Calculated properties

interstitial H near the interface of SiO₂ with the polar 4H-SiC faces, (0001) and (000-1), 1.0 Å into the 4H-SiC from interface 1, the Si face, (0001), of 4H-SiC against SiO2, bonded to 1 C + 1 Si at charge +1, bonded to 3 Si at charge -1 by hybrid DFT (HSE06) (remark: one site in one model; shallow levels aren't counted; its depth differs with its charge) => stable charge with the Fermi level at the VBM of 4H-SiC 1 e, stable charge with the Fermi level at the CBM of 4H-SiC -1 e